DFT results

[r2SCAN meta-GGA] interstitial H in amorphous InGaZnO4 of low density (5.53 g/cm³), charge +1, as a hydroxyl whose O is bonded to Zn at 1.88 Å, Zn at 1.93 Å, with the next O 1.64 Å from H (remark: a learned potential made the glass; this method's wavenumbers just missed their lab check): harmonic O-H stretch wavenumber = 3199 cm-1, O-H bond length = 0.989 Å, Bader charge of H = 0.63 e